DFT results

- Zr3V2MnGe3 (space group Pmmn): r2SCAN formation energy -0.73 eV/atom
- Bi2CuSbO4(TeO3)2 (space group P-1, triclinic): r2SCAN formation energy -1.16 eV/atom
- Sn2(OH)Cl2F3 (space group C2/m, monoclinic): r2SCAN+rVV10 formation energy -1.89 eV/atom
- CsZr9Se12 (space group P-62m, hexagonal): r2SCAN formation energy -1.52 eV/atom
- Ti7In2B12 (space group P-6m2, hexagonal): PBEsol formation energy -0.97 eV/atom
- YI3 (space group R-3, rhombohedral): r2SCAN+rVV10 formation energy -1.62 eV/atom [experiment: formation enthalpy = -598 kJ/mol (298 K)]
- Y18HfMo5O36 (space group P-3): r2SCAN+U formation energy -3.52 eV/atom
- Pt7Te (space group I4/mmm, tetragonal): r2SCAN+rVV10 formation energy 0.10 eV/atom